Ta$_{2}$CrRu (Fm$\bar{3}$m) | LDA | average volume per atom: 14.5 Å³ per atom
La$_{2}$PbI$_{2}$ (R$\bar{3}$m), (001)-plane biaxial strain: -1% | vdW-DF3-opt1 | average volume per atom: 38.9 Å³ per atom
Cd$_{5}$S$_{4}$Se (I4/m), under uniaxial strain of -2% in the [001] direction | r²SCAN | average volume per atom: 20.7 Å³ per atom
GeSi$_{7}$C$_{2}$ (R3m), (11$\bar{2}$0)-plane biaxial strain: -1% | r²SCAN | average volume per atom: 16.2 Å³ per atom